First-principles data

Formula & Symmetry & Theory & Formation energy [eV/atom] \\
\hline
K$_{2}$Ir(IO$_{3}$)$_{6}$ & #148 & DFT-r2SCAN & -0.61 \\